Calculated properties

| Crystal | Case | Theory | Remark | Median ΔE_site of the other sites above the global-minimum site [eV] |
|---|---|---|---|---|
| added boron atom in amorphous W2N | mean value for the set of cells | r2SCAN on a learned potential's geometries | a learned potential made the glass; too high, as those sites weren't relaxed in DFT | 3.15 |